Computed values

1. CrKSeS (R3m, rhombohedral): r2SCAN volume magnetization μ_0M 0.40 T
2. TiScRbBr6 (C2/c, monoclinic): r2SCAN+U+rVV10 volume magnetization μ_0M 0.075 T